HSE06 on r²SCAN+rVV10 geometries run on isolated slab with 8 metal-atom layers built from bulk ferroelectric Pca21 HfO2 in the (101) orientation, clean slab at +3% equibiaxial strain, polar axis along [001] (remark: not checked against measurements; it may have no barrier to the lower form; only metastable) finished: vacuum level difference between the polar faces (positive minus negative) = -1.54 eV
HSE06 ΔSCF on r²SCAN+rVV10 geometries run on hydroxylated wurtzite ZnO(10-10), with 3.0 terminal OH, 3.0 bridging OH and 3.0 H2O per nm², surface O atom (bonded to 2 H and Zn; donating 2 H bonds to O; level with the surface's top heavy atom; one of 4 alike) finished: O 1s core ionization energy (vacuum-level reference, calibrated using one measured peak) = 537.36 eV, O 1s binding energy shift relative to the substrate peak = 2.41 eV